Simulation summary

We ran PBEsol on the (110) face of tungsten carbide (W6C5) in #12 (slab thickness = 8.7 Å) and found that its work function is 4.45 eV.